rVV10 predicts that C₈H₅ClN₄ (space group P-1, #2) (at 4.5 GPa) has a directionally averaged hole effective mass (harmonic mean) of 1.215 m_e. LDA gives BiS₄Tl₂Y (space group P2/m, #10) a directionally averaged hole effective mass (harmonic mean) of 0.411 m_e. HSE06+D3 predicts that monoclinic benzene (C₆H₆) (space group P2₁/c, #14) (remark: doubtful) has a directionally averaged hole effective mass (harmonic mean) of 2.571 m_e. rVV10 gives C3H6O (space group P21/c) (remark: doubtful) a directionally averaged hole effective mass (harmonic mean) of 6.214 m_e. PBEsol predicts that HgLi₂S₃SeSi (space group Cm, #8) (remark: doubtful) has a directionally averaged hole effective mass (harmonic mean) of 1.392 m_e. HSE06+D3(BJ) gives C₂₆H₁₂Se₈ (space group P-1, #2) (remark: doubtful) a directionally averaged hole effective mass (harmonic mean) of 2.442 m_e. LDA gives CN (space group Pnnm, #58) (at 16 GPa) a directionally averaged hole effective mass (harmonic mean) of 0.718 m_e. rVV10 gives C₁₀H₄N₂S₂ (space group P-1, #2) ((010) plane strained biaxially by -0.5%) a directionally averaged hole effective mass (harmonic mean) of 1.752 m_e, an E(ε) − E(0) of 0.042 meV/atom and an avg. in-plane stress (+ = tension) of -0.110 GPa. PBEsol gives Ba2CdB2O6 (space group R-3m) a directionally averaged hole effective mass (harmonic mean) of 1.381 m_e. PBEsol gives B4 MgS a directionally averaged hole effective mass (harmonic mean) of 0.679 m_e. PBEsol predicts that FO₄SeTl₃ (space group I4/mcm, #140) has a directionally averaged hole effective mass (harmonic mean) of 0.848 m_e. GLLB-SC predicts that GeS₇Sb₄ (space group P-3m1, #164) ((0001) plane strained biaxially by +0.75%) (remark: doubtful) has a directionally averaged hole effective mass (harmonic mean) of 0.603 m_e.